compound	case	theory	remark	result
amorphous In-Ga-Zn oxide (In:Ga:Zn = 3:1:1)	98 O atoms, defect-free, quenched sample 1	HSE06 on r²SCAN geometries	such values missed their lab check; a learned potential made the glass	mean absolute C_Q(¹⁷O) (all sites) 3.37 MHz; mean absolute ¹⁷O quadrupolar coupling constant C_Q over the 37 sites coordinated by 3 metal atoms 4.68 MHz; mean absolute ¹⁷O quadrupolar coupling constant C_Q over the 61 sites coordinated by 4 metal atoms 2.57 MHz
amorphous InGaZnO4 generated with a cooling rate of 3 K/ps	O atom (neighbours Ga at 1.87 Å (which has 4 O), Zn at 2.00 Å (4 O), Zn at 2.13 Å (4 O), In at 2.22 Å (6 O); 2.42 Å from the defect) at interstitial H (charge -1; as H on metal; nearest metals Zn at 1.7 Å, Zn at 1.9 Å, In at 2.2 Å, Ga at 2.7 Å and Ga at 3.1 Å)	HSE06 ΔSCF on r²SCAN geometries	not checked against measurements; a learned potential made the glass; usually not the lowest form at this charge; includes a lasting rearrangement of the glass; without the cell's charged background, about 0.2 eV higher per unit of positive charge	XPS chemical shift ΔEb of the O 1s level relative to its mean in the defect-free film -0.05 eV